First-principles data

Experiment gives In0.5Ga0.5P (partially ordered, R3m) an electron mass of 0.08 m_e (film, from linear shift of interface free-electron to acceptor line in GaAs/In0.5Ga0.5P heterostructure, magneto-photoluminescence). With r²SCAN, we obtain for CuPt-ordered In₀.₅Ga₀.₅P an electron mass (in the ab plane) of 0.11 m_e and an electron mass (along c) of 0.19 m_e.
With r²SCAN, we obtain for the sodium mercury fluoride Na₅HgF₈ (space group I4̄) an electron mass (in the ab plane) of 23 m_e.
Calculations on MnGe(BO3)2 (space group R-3) with r2SCAN+U yield an electron mass (in the ab plane) of 0.57 m_e and an electron mass (along c) of 2.9 m_e.
Calculations on Rb2(OH)Br (space group P21/m) with r2SCAN+rVV10 yield an electron mass (at 9° from the normal to the bc plane) of 0.39 m_e and an electron mass (across that direction) of 0.41 m_e.
With r2SCAN+rVV10, we obtain for C₇H₈O₂ (space group P2₁/c) an electron mass (along b) of 8.3 m_e and an electron mass (at 11° from the normal to the bc plane) of 17 m_e.
With r2SCAN+rVV10, we obtain for C₁₁H₁₂OS₂ (space group P1̄) an electron mass (at 16° from a) of 3.1 m_e, an electron mass (at 4° from the normal to the ac plane) of 9.6 m_e and an electron mass (at 15° from c) of 15 m_e.
With r2SCAN+U, we obtain for NaUI6 (space group C2) an electron mass (along a) of 4.4 m_e, an electron mass (normal to the ab plane) of 15 m_e and an electron mass (along b) of 15 m_e.
Calculations on the copper chromium oxide CuCr₂O₆ (space group P1̄) with r2SCAN+U yield an electron mass (at 17° from [11−1]) of 2.3 m_e, an electron mass (at 28° from [1−11]) of 3.8 m_e and an electron mass (at 8° from [011]) of 5.8 m_e.
With r²SCAN, we obtain for CsSc(SO₄)₂ (space group P3̄m1) an electron mass (in the ab plane) of 1.1 m_e and an electron mass (along c) of 20 m_e.
With r²SCAN, we obtain for MnV4S8 (space group C2/m) an electron mass (along b) of 6.1 m_e and an electron mass (at 7° from the normal to the ab plane) of 28 m_e.
Calculations on the rubidium rhodium fluoride RbRhF₄ (space group C2/c) with r²SCAN yield an electron mass (along b) of 2.5 m_e and an electron mass (along c) of 2.6 m_e.
With r2SCAN+rVV10, we obtain for C₇H₁₅ClN₂O₄ (space group P1) an electron mass (at 21° from [111]) of 0.65 m_e, an electron mass (at 20° from [11−1]) of 0.77 m_e and an electron mass (at 9° from [1−10]) of 1.0 m_e.
With r²SCAN, we obtain for the barium zirconium osmium oxide Ba₄ZrOs₃O₁₂ (space group R3̄m) an electron mass (in the ab plane) of 3.9 m_e and an electron mass (along c) of 16 m_e.
With r²SCAN, we obtain for the radium rhodium hydride Ra₃Rh₂H₁₂ (space group P3̄m1) an electron mass (in the ab plane) of 1.3 m_e and an electron mass (along c) of 0.84 m_e.
Calculations on C₁₄H₆BiClN₂O₄ (space group P1̄) with r2SCAN+rVV10 yield an electron mass (at 18° from [01−1]) of 4.5 m_e, an electron mass (at 14° from [011]) of 5.5 m_e and an electron mass (at 8° from the normal to the bc plane) of 13 m_e.
With r²SCAN, we obtain for PbZrGeO₅ (space group C2/c) an electron mass (at 6° from the normal to the ab plane) of 0.67 m_e, an electron mass (at 6° from a) of 1.0 m_e and an electron mass (along b) of 5.2 m_e.